Computed values

monoclinic RbSbO2 [C2/c]; r²SCAN; electron Frohlich coupling 3.51; electron polaron binding 153 meV; electron polaron mass 2.4 m_e; hole Frohlich coupling 6.98; mean longitudinal polar phonon 41 meV
BaI2 [P-62m], holes; r2SCAN + spin-orbit coupling; Seebeck coefficient at 900 K (doping 1e+18 per cm³) 731 μV/K; Seebeck coefficient at 900 K (doping 1e+19 per cm³) 532 μV/K; Seebeck coefficient at 900 K (doping 1e+20 per cm³) 335 μV/K; Seebeck coefficient at 900 K (doping 1e+21 per cm³) 142 μV/K
Tl3ScF6 [Fm-3m], electrons; HSE06 + spin-orbit coupling; highest power factor over relaxation time (300 K) 18 ×10¹⁰ W/(m K² s); highest power factor over relaxation time (600 K) 34 ×10¹⁰ W/(m K² s); highest power factor over relaxation time (900 K) 40 ×10¹⁰ W/(m K² s)
monoclinic CaP2 [P21/c]; r²SCAN; electronic permittivity 9.07; ionic permittivity 7.51; refractive index 3.01; birefringence 0.448; reflectance below the gap 0.251; electronic polarisability 11.5 Å³ per formula unit
pseudocubic Si3P4 [P-43m]; r2SCAN + spin-orbit coupling (remark: The undoped crystal's own electrons and holes change the coefficient by 10 μV/K or more up to 10¹⁸ per cm³ at 600 K and up to 10¹⁹ at 900 K, and the second set's often at heavier doping and lower temperature too. Those values hang on the gap, and on giving electrons and holes the same relaxation time. r2SCAN usually makes a gap too narrow. HSE06 gives these bands a gap of 1.02 eV); undoped carriers of each sign (300 K) 2.3e+14 per cm³; undoped carriers of each sign (600 K) 3.3e+17 per cm³; undoped carriers of each sign (900 K) 5.1e+18 per cm³
YCuSb2 [P4/nmm]; r²SCAN; vibrational free energy (50 K) 21 meV/atom; vibrational free energy (100 K) 14 meV/atom; vibrational free energy (200 K) -12 meV/atom; vibrational free energy (298 K) -50 meV/atom; vibrational free energy (600 K) -210 meV/atom; vibrational free energy (1000 K) -483 meV/atom
monoclinic Sr2LaV3O9 [C2/m]; HSE06; electronic permittivity 6.33; refractive index 2.52; birefringence 0.270; reflectance below the gap 0.186; electronic polarisability 26.7 Å³ per formula unit
alpha-VO(TeO3); r2SCAN+U; rms displacement at 298 K (V, a) 0.077 Å; rms displacement at 298 K (V, b) 0.072 Å; rms displacement at 298 K (V, c) 0.070 Å; rms displacement at 298 K (Te, a) 0.072 Å; rms displacement at 298 K (Te, b) 0.078 Å; rms displacement at 298 K (Te, c) 0.068 Å
scheelite GdVO4; r²SCAN; compliances at 0 K (S11 + S12) 3.82 1/TPa; compliances at 0 K (S13) -1.85 1/TPa; compliances at 0 K (S33) 6.55 1/TPa
rhombohedral Ni2GaSbO6 [R3]; r2SCAN+U; formation energy -1.62 eV/atom
cubic Cd4Be3Si3O12Te [P-43n]; r²SCAN; rms displacement along one axis at 0 K (Cd) 0.040 Å; rms displacement along one axis at 0 K (Be) 0.059 Å; rms displacement along one axis at 0 K (Si) 0.041 Å; rms displacement along one axis at 0 K (O) 0.057 Å; rms displacement along one axis at 0 K (Te) 0.039 Å
γ-CuMoO4 [P-1], 300 K; r²SCAN; median speed (heat carriers along the worst direction) 1.7 km/s; median lifetime (heat carriers along the worst direction) 8.4 ps
rhombohedral CaMgTe2 [R-3m]; r2SCAN+rVV10; rms displacement at 298 K (Ca, c) 0.112 Å; rms displacement at 298 K (Ca, perpendicular to c) 0.109 Å; rms displacement at 298 K (Mg, c) 0.129 Å; rms displacement at 298 K (Mg, perpendicular to c) 0.126 Å; rms displacement at 298 K (Te, c) 0.099 Å; rms displacement at 298 K (Te, perpendicular to c) 0.101 Å
monoclinic Sr3Ta2O8 [C2/c], 600 K; r²SCAN; frequency below which heat is carried in 100 nm grains (50%) 51 cm-1; frequency below which heat is carried in 100 nm grains (90%) 184 cm-1
monoclinic Al2V2O7 [C2/c], 300 K; r2SCAN+U; lattice thermal conductivity within one 100 nm grain (a) 4.1 W/(m K); lattice thermal conductivity within one 100 nm grain (b) 3.9 W/(m K); lattice thermal conductivity within one 100 nm grain (c) 3.7 W/(m K)
orthorhombic BaGd2S4 [Pnma], 300 K; r2SCAN+rVV10; lattice thermal conductivity (a) 2.1 W/(m K); lattice thermal conductivity (b) 5.0 W/(m K); lattice thermal conductivity (c) 2.6 W/(m K)